Simulation summary

PBE run on Sn2GeSiO8(010) in Cmm2, no. 35, 9.6 Å slab finished: ionisation energy = 7.1 eV